Cu2HgGeS3Te (010) [Cm], 7.9-Å-thick slab by optB88-vdW => VBM depth below vacuum 5.6 eV